First-principles data

* orthorhombic Cu₂Ag₄GaSn intermetallic in Amm2: LDA (remark: doubtful: it includes the strain energy of another functional's geometry) energy of formation 0.05 eV/atom
* Ni2GeSi in P21/m: RPBE (remark: doubtful: it includes the strain energy of another functional's geometry) energy of formation -0.31 eV/atom
* rhombohedral bismuth telluride Bi₂Te₃ in R-3m: PET-MAD-S 1.6+D3(BJ) (machine-learned potential) energy of formation -0.29 eV/atom; vs experiment: formation enthalpy = -78.7 kJ/mol (hexagonal, 298 K)
* CaZnCu4O6 in Pmm2: PBE energy of formation -1.05 eV/atom